Ga dangling bond (backed by two As and one O) with added O near the interface of Al2O3 on cation-terminated In0.5Ga0.5As(001), 0.4 Å below interface 1 on the In$_{0.5}$Ga$_{0.5}$As side, top Al$_2$O$_3$/cation-terminated In$_{0.5}$Ga$_{0.5}$As(001) interface
functional: TASK
remark: one site in one model; shallow levels aren't counted; a lower structure may be missing; the passivant also bonds to other atoms; includes a wider rearrangement of the stack
stable charge across the gap of In0.5Ga0.5As: -1 e